Computed values

Crystal	Space group	Case	Method	Remark	Result
a-SiCN:H with 21 at.% H (modeled as Si46N32C26H28)	-	reaction Si-C + HCl → Si-Cl + H-C of one molecule with one Si-C bond, averaged over 2 representative bonds	r2SCAN+rVV10	this method missed its lab check on reaction energies; the glass is a bond-switching model; this glass's gap and easiest reactions may be those of defects; many such bonds gave no path	ΔE_rxn (vs. free molecule + empty glass, negative = favourable) -0.55 eV
the gas-phase ligand exchange Sb(N(CH3)2)3 + AlH3 → SbH(N(CH3)2)2 + AlH2(N(CH3)2)	-	-	ωB97M-V//ωB97X-D3(BJ)	-	κ_Eckart (highest TS, 100 °C) 1; κ_Eckart (highest TS, 200 °C) 1; κ_Eckart (highest TS, 300 °C) 1; κ_Eckart (highest TS, 400 °C) 1
quartz (SiO2)	P3221	complex formed by C incorporated on the O sublattice and a Cu interstitial defect, spin state with total moment 1 μB for defect charge -2 and 0 μB for defect charge -3, metastable form of the defect at charge -3	r2SCAN	one charge is never the lowest (negative U); an unsure charge correction; such values missed their lab check	energy released on relaxing charge state -2 from the equilibrium geometry of charge state -3 to its own 1.49 eV; Huang–Rhys factor on the q = -2 potential energy surface, starting from the q = -3 structure 64; effective vibrational quantum ħΩ at charge -2 along the generalized coordinate Q between charge states -2 and -3 19 meV; energy released on relaxing charge state -3 from the equilibrium geometry of charge state -2 to its own 1.74 eV; Huang–Rhys factor on the q = -3 potential energy surface, starting from the q = -2 structure 63; effective vibrational quantum ħΩ at charge -3 along the generalized coordinate Q between charge states -2 and -3 23 meV
clean m-HfO2(001)	-	C atom (bonded to 3 H and Si; one of 3 alike) of intact adsorbed SiHMe3, surface coverage 0.95 nm⁻²	HSE06 ΔSCF on r2SCAN+rVV10 geometries	its lab check passed, but had no case like this; the surface is metastable, as it has a lower form; at best metastable, as a reacted form is lower	binding energy E_b of the carbon 1s level with respect to the vacuum level of the surface without adsorbates (calibrated to one measured line) 289.96 eV